DFT results

As on In's site in zinc-blende InP (F-43m) (charge +1, spin 1/2, about Td symmetry) was studied in PBEsol on HSE06 geometries, where its net spin on all the As atoms equals 0.08 electrons, its net spin on all the In atoms equals 0.13 electrons and its net spin on all the P atoms equals 0.79 electrons. Within PBEsol on HSE06 geometries, a defect pair of gallium on the arsenic site and gallium on the arsenic site in AsGa (q = -1, S = 1/2, approximately C1 symmetry) (remark: sensitive to the k-mesh) is found to have a net spin on all the As atoms of 0.50 electrons and a net spin on all the Ga atoms of 0.50 electrons.